DFT results

r2SCAN predicts that rhombohedral Th(CN₂)₂ in R-3 has a volume of 20.6 Å³ per atom.